First-principles data

Cu₃Pt(111) slab (Pm3̄m), film thickness 6.4 Å by PET-OMat-S (machine-learned potential) → surface energy 1.49 J/m2